{"formula": "Sc2Se2S", "sg": "C2/m", "case": "p-type transport", "xc": "HSE06+SOC", "900 K Seebeck coefficient when doped to 1e+18 carriers per cubic centimeter [μV K⁻¹]": 604, "900 K Seebeck coefficient when doped to 1e+19 carriers per cubic centimeter [μV K⁻¹]": 407, "900 K Seebeck coefficient when doped to 1e+20 carriers per cubic centimeter [μV K⁻¹]": 220, "900 K Seebeck coefficient when doped to 1e+21 carriers per cubic centimeter [μV K⁻¹]": 91}
{"formula": "Zn2InSbO6", "sg": "R3", "case": "conduction-band electrons", "xc": "HSE06+SOC", "900 K Seebeck coefficient when doped to 1e+18 carriers per cubic centimeter [μV K⁻¹]": -456, "900 K Seebeck coefficient when doped to 1e+19 carriers per cubic centimeter [μV K⁻¹]": -262, "900 K Seebeck coefficient when doped to 1e+20 carriers per cubic centimeter [μV K⁻¹]": -100}
{"formula": "Ag6Te2Se", "sg": "C2/m", "case": "p-type transport", "xc": "HSE06+SOC", "900 K Seebeck coefficient when doped to 1e+18 carriers per cubic centimeter [μV K⁻¹]": -42, "900 K Seebeck coefficient when doped to 1e+19 carriers per cubic centimeter [μV K⁻¹]": 22, "900 K Seebeck coefficient when doped to 1e+20 carriers per cubic centimeter [μV K⁻¹]": 182, "900 K Seebeck coefficient when doped to 1e+21 carriers per cubic centimeter [μV K⁻¹]": 87}
{"formula": "Ta2Co2AlSb", "sg": "I-42d", "case": "conduction-band electrons", "xc": "r2SCAN+SOC", "remark": "The undoped crystal's own electrons and holes change the coefficient by 10 μV/K or more up to 10¹⁸ per cm³ at 900 K, and the second set's often at heavier doping and lower temperature too. Those values hang on the gap, and on giving electrons and holes the same relaxation time. HSE06 gives these bands a gap of 1.31 eV", "900 K Seebeck coefficient when doped to 1e+18 carriers per cubic centimeter [μV K⁻¹]": -527, "900 K Seebeck coefficient when doped to 1e+19 carriers per cubic centimeter [μV K⁻¹]": -555, "900 K Seebeck coefficient when doped to 1e+20 carriers per cubic centimeter [μV K⁻¹]": -363, "900 K Seebeck coefficient when doped to 1e+21 carriers per cubic centimeter [μV K⁻¹]": -184}